First-principles data

The band of the antisymmetric deformation of CH3 bonded to C (12 modes per cell) at the reacting site after the step O-H* + Hf(OiPr)4 → O-Hf(OiPr)3* + iPrOH on (101) surface of α-cristobalite SiO$_2$ with 4.9 Q³ silanols/nm² (1.6 nm² surface cell) was studied in GGA-PBEsol (remark: not checked against measurements; another conformer than in r2SCAN+rVV10; the product may have lower forms; rough, from few k-points), where its in-plane IR intensity per cell (x + y) equals 32 km/mol.